DFT results

[DFT-r2SCAN] ErHg in Pm-3m: erbium 5d density of states at the Fermi energy per eV per erbium atom = 0.90, mercury 5d density of states at the Fermi energy per eV per mercury atom = 0.032